the gas-phase abstraction Pt(CH3)3Cp + Cl → Pt(CH2)(CH3)2Cp + HCl by r²SCAN-D4 on a saddle from the learned potential OrbMol-v2 (remark: not checked against measurements; DFT didn't confirm this saddle) -> E_elec(TS) − E_elec(separated reactants) on the doublet surface -66.8 kJ/mol
amorphous SiO2 with 4.1 × 10¹⁴ F atoms/cm², etch step (*O)SiF3 + COF2(g) → *OCOF + SiF4(g) (COF2 breaking the last Si-O back bond; once the site has reacted with 2 HF), at the Si atom initially coordinated to three F at 1.56, 1.57 and 1.57 Å and one O at 1.60 Å, breaking the 1.60 Å bond, 1.45 nm² supercell by r²SCAN+rVV10 (remark: not checked against measurements; a better way to the gas may need less; one patch of a glass that a learned potential made; one site of one small amorphous model; the surface is metastable, as it has a lower form) -> E_des of the gaseous product 0.43 eV
amorphous 2:1:1 indium-gallium-zinc oxide, O atom (bonded to 1 In, 2 Ga and 1 Zn; 2.12 Å from the defect) at interstitial H (charge +1; as a hydroxyl; nearest metals In at 2.5 Å, In at 2.5 Å, Ga at 2.5 Å, Ga at 2.5 Å and In at 2.9 Å) by HSE06 on r²SCAN geometries (remark: such values missed their lab check; a learned potential made the glass) -> ¹⁷O QCC (C_Q) 2.72 MHz
a-InGaZnO4 (cooling rate 270 K/ps), nearest metal to an H on metal at an O vacancy holding one H (charge -1; with two electrons trapped on metals) by HSE06 ΔSCF on r²SCAN geometries (remark: not checked against measurements; a learned potential made the glass; without the cell's charged background, about 0.2 eV higher per unit of positive charge; most sites may ionize in a larger cell; some sites aren't minima in HSE06; some sites include a lasting rearrangement of the glass; most sites are probably less stable than at charge +1) -> average Ga 2p chemical shift at 14 gallium sites from the mean gallium binding energy in the defect-free film -0.19 eV, minimum Ga 2p core-level binding-energy shift over 14 Ga sites (relative to the Ga mean in the defect-free film) -0.81 eV, maximum ΔEB(Ga 2p) over 14 Ga-occupied sites, referenced to the mean for Ga in the defect-free film 0.12 eV, mean Ga 2p binding-energy shift of the 4 sites coordinated by 4 O and 1 H, referenced to the mean for Ga in the defect-free film -0.14 eV
CH3CHOH on C6H6/Mo(110) at a precoverage of 1.7 C6H6/nm², surface cell area 1.75 nm² by rev-vdW-DF2 -> minimum bond length from adsorbed-species carbon to surface molybdenum 2.34 Å, minimum bond length from adsorbed-species hydrogen to surface molybdenum 2.11 Å, minimum bond length from adsorbed-species oxygen to surface molybdenum 2.26 Å, max. C-H bond length (adsorbate) 1.15 Å, C–C bond length in the adsorbate 1.52 Å, intramolecular C–O bond length of the adsorbed species 1.50 Å
bare Cu(111), C atom (bonded to 3 C) of intact adsorbed (1,3-cyclohexadiene)(methylcyclopentadienyl)iridium, coverage 0.67 per nm² by PBEsol ΔSCF on r²SCAN+rVV10 geometries (remark: not checked against measurements; partly dissociated, with a bond stretched by over 18%) -> core-level C 1s binding-energy shift (relative to C bonded to 3 C and Ir in gaseous Ir(MeCp)(chd), after adding the adsorbate-free surface's work function) -1.45 eV
alpha-Al2O3 (R-3c), Ga on Al's site next to Y on Al's site, charge -2, atom: O with 2 Al at 1.74 to 1.75 Å and 1 Y at 2.15 Å, 2.1 Å from the defect by PBEsol ΔSCF on r²SCAN geometries (remark: such values missed their lab check) -> ΔBE(O 1s) vs. defect-free bulk -2.55 eV
an S vacancy with added 2 H near the interface of amorphous HfO2 on monolayer MoS2, 1.5 Å into the monolayer MoS2 from interface 1 by HSE06+D3(BJ) (remark: one site in one model; the passivant doesn't stay bonded at the defect; a broken-symmetry spin state; its depth differs with its charge; this method missed its lab check) -> defect level (+1/0) above the valence band edge of monolayer MoS2 1.79 eV
unfunctionalized GaN(10-10), ordered monolayer of the phosphonic acid C12H11O3P (R-PO(OH)2 → RPO3H* + H*, R = biphenyl-4-yl, H* on a surface anion), molecules packed at 4.06 per nm², 2 to a cell by rev-vdW-DF2 (remark: this kind of calculation missed its lab check; protons moved, so the layer isn't quite the equation's product) -> monolayer height, measured from the uncoated surface's highest atom to the molecules' highest atom with H omitted 10.6 Å
cubic CaF2, complex formed by a native F interstitial and H in an interstitial position, charge 0, C3v symmetry, local vibrational mode: the highest of 4, mainly a stretch of F-H by RPBE at r²SCAN's lattice (remark: rough, as the stretch pulls hard on its neighbours) -> ν_harm 2531 cm-1
amorphous In-Ga-Zn oxide (In:Ga:Zn = 2:1:2), O atom (bonded to 3 In and 1 Zn; 3.21 Å from the defect) (the lower in coupling of 2 such) at an O vacancy with one H 2.2 Å away (charge -1; as H on metal; the missing O was bonded to 2 In and 1 Zn; the metals nearest to the vacant site are Zn at 1.7 Å, In at 2.0 Å, In at 2.4 Å, Zn at 2.9 Å and Ga at 3.5 Å) by r²SCAN (remark: such values missed their lab check; a learned potential made the glass; metals trap two of the electrons, and in HSE06 such forms are almost never as stable as charge +1; the sign means little, as η is near 1) -> ¹⁷O QCC (C_Q) -2.09 MHz, quadrupolar asymmetry parameter ηQ 0.98
4H-SiC, Pt substitutional on Si, 4H polytype, charge -2, spin 1, on the hexagonal site of Si, about C3v symmetry, nucleus: C with 4 Si at 1.87 to 1.90 Å, 4.78 Å from the atom with the most spin, mean of 6 alike by DD-PBE0 on HSE06 geometries (remark: the ground state is unsure) -> ¹³C Fermi contact term a 9.68 MHz, b(¹³C) (where A∥ = a + 2b) 1.47 MHz, Voronoi spin population of the atom 0.027 electrons
m-HfO2, complex formed by a Sn substitutional on Hf and Li in an interstitial position, total magnetic moment 1 μB for q = 0 and 0 μB for q = -1, metastable configuration at q = 0 by HISS + one-dimensional multiphonon theory with HSE06 coupling (remark: one charge is never the lowest (negative U); such values missed their lab check badly, and real capture can be far faster) -> direct NMP electron capture cross section, 300 K, charge state 0 3e-15 cm²
bilayer of GaSe-type GaInSe2 (Se-In-Ga-Se from the bottom) on SnSe2 sliding from AbC AccA to AbC BaaB stacking, stacking sequence read from the bottom up, capital letters denote anions, lattice-matched by strain by r²SCAN+rVV10 (remark: not checked against measurements) -> lattice constant 3.844 Å, biaxial lattice strain on SnSe2 0.74 %, biaxial strain of the GaSe-type GaInSe2 (Se-In-Ga-Se from the bottom) layer -0.74 %, magnitude of the electrostatic potential step across a lone GaSe-type GaInSe2 layer on this lattice 0.282 V, change in the electrostatic potential step (top vacuum minus bottom vacuum) -46.0 mV, switchable 2D polarisation (half the magnitude of the change in vertical dipole per unit area) 0.204 pC/m
amorphous As2Se3, reaction As-Se + NH3 → As-NH2 + H-Se of one molecule with one As-Se bond, at one 2.41 Å bond picked as typical, with the attacked As bonded to 3 Se, and the leaving Se to 2 As at an angle of 94° to the bond by transition-state theory on r²SCAN+rVV10 (remark: not checked against measurements; a learned potential made the glass; other bonds change too; may be several orders of magnitude too high; a higher saddle may lie on the way; no tunnelling or back reaction) -> base-10 logarithm of the per-bond reaction rate in s⁻¹ under equilibrium with the gas phase (p = 1 bar, T = 25 °C) -17.8
RhCl(CO)2 adsorbed on Si-terminated MnP-type RhSi(011) (axes b < a < c) precovered with 3.8 N(CH3)2 per nm², 1.58 nm² cell by r²SCAN+rVV10//rev-vdW-DF2 (remark: the same calculation in rev-vdW-DF2 missed its lab check on clean surfaces; it may split as it lands) -> change in adsorption energy relative to the clean surface (positive = weaker binding) 0.10 eV